DFT results

With RPBE ΔSCF on r2SCAN+rVV10 geometries, we obtain for an N atom (in a molecule with no bond to the surface; bonded to 2 C and Hf; one of 3 alike) of intact adsorbed HfCp(NMe2)3 on ruthenium (0001) bearing a complete H adlayer in the fcc positions (adsorbed at a surface density of 0.99 × 10¹⁴ per cm²) (remark: not checked against measurements; at best metastable, as a reacted form is lower) a core-level N 1s binding-energy shift (relative to N bonded to 2 C and Hf in gaseous HfCp(NMe2)3, a mean over 3 such atoms, after adding the adsorbate-free surface's work function) of -0.68 eV.
Calculations on initially bare tetragonal SrTiO3(001), TiO2-ended, after adsorbing 14.9 HF per nm² (1.21 nm² cell) with r2SCAN+rVV10 (remark: a rebuilt layer, which a real surface needn't reach; from a provisional projection) yield a ⟨ICOHP⟩_F–Ti for added F bonded to 1 Sr and 2 Ti of -2.51 eV, a mean F–Ti ICOBI bond order of added F atoms bonded to 1 Sr and 2 Ti of 0.27, a mean ICOHP of F–Sr pairs for added F bonded to 1 Sr and 2 Ti of -0.59 eV and a ⟨ICOBI⟩_F–Sr bond order for added F with 1 Sr and 2 Ti neighbours of 0.05.